a-InGaZnO4 model prepared by cooling at 270 K/ps, Zn atom (neighbours O at 1.93, 1.94, 1.98 and 2.02 Å; nearest metal In at 2.93 Å; 3.76 Å from the defect) at an O vacancy (charge +2; the missing O was bonded to 2 In and 2 Zn; nearest metals Zn at 1.6 Å, Zn at 1.9 Å, In at 2.5 Å, In at 2.6 Å and Ga at 3.0 Å) by r2SCAN ΔSCF (remark: not checked against measurements; a learned potential made the glass; includes a lasting rearrangement of the glass; without the cell's charged background, about 0.2 eV higher per unit of positive charge) -> Zn 2p XPS binding energy shift vs. the mean over Zn atoms in the defect-free film -0.32 eV